{"formula": "monoclinic In5GaAs2Sb4", "sg": "No. 5", "xc": "PET-MAD-S 1.6+D3(BJ) (machine-learned potential)", "Θ_D (elastic) [K]": 213.1}
{"formula": "monoclinic Zn5Te3Se2", "sg": "No. 5", "xc": "PET-MAD-S 1.6 (machine-learned potential)", "Θ_D (elastic) [K]": 243.6}
{"formula": "orthorhombic SrPdNiAl5", "sg": "No. 44", "xc": "DFT-PBEsol", "Θ_D (elastic) [K]": 425.1}
{"formula": "monoclinic Fr2Ag4Cu2Te3S", "sg": "No. 8", "xc": "PET-MAD-S 1.6 (machine-learned potential)", "remark": "doubtful: it relaxed to a cell whose proportions differ from the given one's by over 8%", "Θ_D (elastic) [K]": 88.08}